Computed values

Be4Sn4P6BiSb (P1) by HSE03 (remark: doubtful: it includes the strain energy of another functional's geometry) => alloy formation enthalpy from the C2 parent compounds Be2Sn2P3Sb and Be2Sn2P3Bi 0.552 meV/atom